{"formula": "dissociation of gaseous TaO into Ta and O atoms", "xc": "r2SCAN-D4//ωB97X-D3(BJ)", "remark": "not checked against measurements; includes a large, rough spin-orbit shift; an atom's spin-orbit lowering may be too small", "BDE(0 K) [eV]": 8.15}
{"formula": "O atom loss from gaseous Zr(O)H2 to form ZrH2", "xc": "CCSD(T)//ωB97X-D3(BJ)", "remark": "not checked against measurements; some of this molecule's thresholds have a large triples correction", "BDE(0 K) [eV]": 8.09}
{"formula": "gas-phase dissociation Ru(OMe)2 → Ru(OMe) + OCH3", "xc": "CCSD(T)//ωB97X-D3(BJ)", "remark": "not checked against measurements", "BDE(0 K) [eV]": 3.62}
{"formula": "the gas-phase dissociation WOCl4(NCMe) → WCl4(NCMe) + O", "case": "NCMe: acetonitrile", "xc": "ωB97M-V//ωB97X-D3(BJ)", "remark": "not checked against measurements", "BDE(0 K) [eV]": 5.51}
{"formula": "gas-phase dissociation NiPr → iPr + N", "case": "parent molecule: isopropylnitrene", "xc": "r2SCAN-D4//ωB97X-D3(BJ)", "remark": "not checked against measurements", "BDE(0 K) [eV]": 3.01}
{"formula": "reaction AlH(OSiH3)(g) → AlH(g) + SiH3O(g)", "xc": "ωB97M-V//ωB97X-D3(BJ)", "remark": "not checked against measurements", "BDE(0 K) [eV]": 4.12}
{"formula": "gas-phase dissociation SnMe3Et → SnMe3 + C2H5", "xc": "r2SCAN-D4//ωB97X-D3(BJ)", "remark": "not checked against measurements", "BDE(0 K) [eV]": 2.48}
{"formula": "F atom loss from gaseous CF2ICF2I to form CF2ICFI", "case": "parent molecule: tetrafluoro-1,2-diiodoethane", "xc": "ωB97M-V//ωB97X-D3(BJ)", "remark": "not checked against measurements", "BDE(0 K) [eV]": 4.84}
{"formula": "Cl atom loss from gaseous LuCl3 to form LuCl2", "xc": "CCSD(T)//ωB97X-D3(BJ)", "remark": "not checked against measurements", "BDE(0 K) [eV]": 5.16}
{"formula": "the gas-phase dissociation Hf(NMe2)3(NEtMe) → Hf(NMe2)2(NEtMe) + NMe2", "xc": "ωB97M-V//ωB97X-D3(BJ)", "remark": "not checked against measurements", "BDE(0 K) [eV]": 4.19}
{"formula": "gas-phase dissociation TeCl(OEt) → TeCl + OEt", "xc": "r2SCAN-D4//ωB97X-D3(BJ)", "remark": "not checked against measurements; a structure keeps a stray imaginary mode", "BDE(0 K) [eV]": 2.06}
{"formula": "F atom loss from gaseous RhF(CO)2 to form Rh(CO)2", "xc": "CCSD(T)//ωB97X-D3(BJ)", "remark": "not checked against measurements", "BDE(0 K) [eV]": 4.49}
{"formula": "O atom loss from gaseous LuOCl to form LuCl", "xc": "ωB97M-V//ωB97X-D3(BJ)", "remark": "not checked against measurements", "BDE(0 K) [eV]": 5.41}
{"formula": "gas-phase dissociation CH2=CHCN → C2H3 + CN", "case": "parent molecule: acrylonitrile", "xc": "r2SCAN-D4//ωB97X-D3(BJ)", "remark": "not checked against measurements", "BDE(0 K) [eV]": 5.50}
{"formula": "gas-phase dissociation La(tBu)Cl2 → LaCl2 + tBu", "xc": "ωB97M-V//ωB97X-D3(BJ)", "remark": "not checked against measurements", "BDE(0 K) [eV]": 2.58}
{"formula": "Pt–OH bond cleavage in gas-phase Pt(OH)", "xc": "B2GP-PLYP-D3(BJ)//ωB97X-D3(BJ)", "remark": "not checked against measurements; a ground state's spin is unsure", "BDE(0 K) [eV]": 2.99}
{"formula": "Cl atom loss from gaseous ZnCl(OSiH3) to form Zn(OSiH3)", "xc": "r2SCAN-D4//ωB97X-D3(BJ)", "remark": "not checked against measurements", "BDE(0 K) [eV]": 4.42}
{"formula": "the gas-phase dissociation RhH(CO)4 → RhH(CO)3 + CO", "xc": "PBE0-D3(BJ)//ωB97X-D3(BJ)", "remark": "not checked against measurements", "BDE(0 K) [eV]": 0.86}
{"formula": "H atom loss from gaseous AsH(SiH3) to form As(SiH3)", "xc": "B2GP-PLYP-D3(BJ)//ωB97X-D3(BJ)", "remark": "not checked against measurements", "BDE(0 K) [eV]": 2.84}
{"formula": "gas-phase dissociation InMe(OEt) → In(OEt) + CH3", "xc": "ωB97M-V//ωB97X-D3(BJ)", "remark": "not checked against measurements", "BDE(0 K) [eV]": 0.66}
{"formula": "gas-phase dissociation Al(O)Me → AlO + CH3", "xc": "r2SCAN-D4//ωB97X-D3(BJ)", "remark": "not checked against measurements", "BDE(0 K) [eV]": 2.86}
{"formula": "the gas-phase dissociation InMe2Et → InMeEt + CH3", "xc": "B2GP-PLYP-D3(BJ)//ωB97X-D3(BJ)", "remark": "not checked against measurements", "BDE(0 K) [eV]": 2.60}
{"formula": "S atom loss from gaseous MoSCl to form MoCl", "xc": "B2GP-PLYP-D3(BJ)//ωB97X-D3(BJ)", "remark": "not checked against measurements", "BDE(0 K) [eV]": 4.49}
{"formula": "gas-phase dissociation BHEt2 → BHEt + C2H5", "xc": "ωB97M-V//ωB97X-D3(BJ)", "remark": "not checked against measurements", "BDE(0 K) [eV]": 4.34}
{"formula": "O atom loss from gaseous PtOBr2 to form PtBr2", "xc": "PBE0-D3(BJ)//ωB97X-D3(BJ)", "remark": "not checked against measurements; a ground state's spin is unsure", "BDE(0 K) [eV]": 2.56}
{"formula": "the gas-phase dissociation C2H5F → CH2F + CH3", "case": "parent molecule: fluoroethane", "xc": "PBE0-D3(BJ)//ωB97X-D3(BJ)", "remark": "not checked against measurements", "BDE(0 K) [eV]": 3.83}
{"formula": "reaction IrO2(OH)(g) → IrO2(g) + OH(g)", "xc": "r2SCAN-D4//ωB97X-D3(BJ)", "remark": "not checked against measurements", "BDE(0 K) [eV]": 3.87}
{"formula": "gas-phase dissociation ZnCl(acac) → Zn(acac) + Cl", "case": "acac: acetylacetonato", "xc": "r2SCAN-D4//ωB97X-D3(BJ)", "remark": "not checked against measurements", "BDE(0 K) [eV]": 4.56}
{"formula": "the gas-phase dissociation Ir(OMe)2 → Ir(OMe) + OCH3", "xc": "B2GP-PLYP-D3(BJ)//ωB97X-D3(BJ)", "remark": "not checked against measurements; a ground state's spin is unsure", "BDE(0 K) [eV]": 3.72}
{"formula": "H atom loss from gaseous CH2FCN to form CHFCN", "case": "parent molecule: fluoroacetonitrile", "xc": "B2GP-PLYP-D3(BJ)//ωB97X-D3(BJ)", "remark": "not checked against measurements", "BDE(0 K) [eV]": 3.87}
{"formula": "gas-phase dissociation Ru(EtCp)(CO)2 → Ru(CO)2 + EtCp", "xc": "r2SCAN-D4//ωB97X-D3(BJ)", "remark": "not checked against measurements", "BDE(0 K) [eV]": 4.03}
{"formula": "Ru–CO bond cleavage in gas-phase Ru(CO)", "xc": "B2GP-PLYP-D3(BJ)//ωB97X-D3(BJ)", "remark": "not checked against measurements; an atom's spin-orbit lowering may be too small", "BDE(0 K) [eV]": 2.17}